Simulation summary

| Crystal | System | Functional | Remark | C_Q(¹¹⁵In) [MHz] | Quadrupole asymmetry parameter η |
|---|---|---|---|---|---|
| InGaZnO4 (amorphous, low density, 5.24 g/cm³) | In atom (neighbours O at 2.10, 2.12, 2.13, 2.13 and 2.20 Å; nearest metal Ga at 2.91 Å; 2.89 Å from the defect) at interstitial H (charge +1; as a hydroxyl; nearest metals In at 2.6 Å, In at 2.6 Å, In at 2.9 Å, Ga at 3.1 Å and In at 3.1 Å) | LAK on r2SCAN geometries | such values missed their lab check, which had only other elements; a learned potential made the glass | 247 | 0.83 |